DFT results

LiBaP (P-6m2, hexagonal) by PET-MAD-S 1.6 (machine-learned potential) → lowest zone-center optical phonon frequency (negative if imaginary) 116.0 cm⁻¹